Calculated properties

At the r2SCAN meta-GGA level, Re on Hf's site in monoclinic HfO2 (P21/c) (net spin 2 μB at charge +1 and 3 μB at charge 0) (remark: a lower electronic state was found; from an extrapolated curve; such barriers missed their lab check, and real ones can be far lower) shows a classical electron-capture energy barrier from the crossing of the configuration-coordinate curves, initial charge +1 of 0.11 eV.
According to r2SCAN on r2SCAN+rVV10 geometries, a surface Mo atom (bonded to H, O and 10 Mo, and to O of the adsorbate; 1.1 Å below the adsorbate-free surface's top heavy atom) beside the adsorbed product of the step MeOH → OMe* + H* (MeOH dissociates at a bond to H) on Mo(110), with half a layer of O in threefold hollows (2×1) (coverage 0.89 per nm²) (remark: the product may have lower forms) has a Bader charge on Mo in the ground state of 0.71 e and a Mo Bader charge (core-hole state, incl. hole charge) of 0.25 e.
According to r2SCAN meta-GGA, an O atom (bonded to 1 In, 1 Ga and 2 Zn; 3.24 Å from the defect) at interstitial H (charge -1; as H on metal; nearest metals Ga at 1.6 Å, Zn at 2.0 Å, Ga at 2.6 Å, Zn at 3.1 Å and In at 3.2 Å) in reduced-density amorphous InGaZnO4 (ρ = 5.53 g cm⁻³) (remark: not checked against measurements; a learned potential made the glass; usually not the lowest form at this charge; without the cell's charged background, about 0.2 eV higher per unit of positive charge; with the core hole its sign may differ) has an initial-state O 1s core-level binding energy shift relative to the O average in the defect-free film of -0.09 eV and an initial-state oxygen 1s core-electron binding energy minus that of the same atom without the defect of -0.18 eV.
According to rev-vdW-DF2 with HSE06 band edges, interstitial Fe in 2H-MoS2 (P63/mmc) (with the pure elements as reservoirs) (remark: a lower state may be missing; not checked against measurements) has a defect formation energy with E_F halfway between the VBM and CBM of 1.68 eV and a favored charge state for the Fermi level at the gap center of 0.00 e.
At the ωB97M-V//ωB97X-D3(BJ) level, gaseous IrCp(CNMe) (name: (cyclopentadienyl)(methyl isocyanide)iridium) (remark: a ground state's spin is unsure) shows a ΔE_relax (cation, neutral geometry → cation geometry) of -0.30 eV and a negative-ion energy change on relaxing from the neutral's geometry of -0.76 eV.
At the r2SCAN on r2SCAN+rVV10 geometries level, a Si atom (bonded to 3 C and Cl) of intact adsorbed SiMe3Cl on clean (100) facet of the cubic polymorph of TaN (distorted structure) (coverage 0.65 per nm²) (remark: the thin slab distorts; the surface is metastable, as it has a lower form; at best metastable, as a reacted form is lower) shows a Bader charge on Si in the ground state of 2.79 e.
At the r2SCAN+rVV10 level, the ligand transfer F* + AlCl(CH3)2 → CH3* + AlFCl(CH3), which hands CH3 to a top Al atom (originally bonded to 5 F) on amorphous AlF3 model (1.39 nm² cell) (remark: one site of one small amorphous model) shows a r(C-Al) at the TS, bond formed of 2.01 Å, a r(Al-F) at the TS, bond formed of 1.73 Å, an Al-C separation at the saddle point (bond broken in the reaction) of 2.57 Å, a F-Al separation at the saddle point (bond broken in the reaction) of 1.95 Å and a lower bound for the TS imaginary mode (magnitude) of 113 cm⁻¹.
According to HSE06 hybrid DFT, wurtzite ZnO with Li on 16.7% of the cation sites and Y on 16.7% of the cation sites (stress-free, one quasi-random Zn32Li8Y8O48 cell, single domain) (remark: not checked against measurements) has a C11 of 153 GPa, a C12 of 96 GPa, a C13 of 79 GPa, a C33 of 145 GPa and a C44 of 41 GPa.